monoclinic SrV2O5 (P21/m, #11) / r2SCAN0 / calculated gap between filled and empty levels 4.555 eV / largest spin moment on one atom 1.023 μB